Simulation summary

threefold-coordinated N with a dangling bond (bonded to two Si and one Ga) near Si₃N₄/Al₀.₂₅Ga₀.₇₅N interfaces on polar Al₀.₂₅Ga₀.₇₅N faces, 1.1 Å into the amorphous Si3N4 from interface 1, the metal face, (0001), of Al0.25Ga0.75N against Si3N4, total charge 0, reaction: N-H + H′2 → N-H′ + HH′
functional: r2SCAN
remark: one path at one site in one model; an end point may not be fully relaxed; more than one step, with one saddle converged; not checked against measurements
energy of the transition state relative to the neutral passivated site alone and H2 in the gas: 3.57 eV

near-interface N dangling bond back-bonded to three Ga for Si₃N₄ on polar GaN faces, 0.8 Å into the GaN from interface 2, the N face, (000-1), of GaN against Si3N4, total charge 0, reaction: N-H + H′2 → N-H′ + HH′
functional: r2SCAN+rVV10
remark: one path at one site in one model; more than one step, with one saddle converged; not checked against measurements
energy of the transition state relative to the neutral passivated site alone and H2 in the gas: 1.74 eV